{"formula": "tetragonal MnFe4", "sg": "No. 139", "xc": "PET-OMat-S (machine-learned potential)", "remark": "without LO-TO splitting", "highest-frequency Γ mode without LO–TO splitting [1/cm]": 230}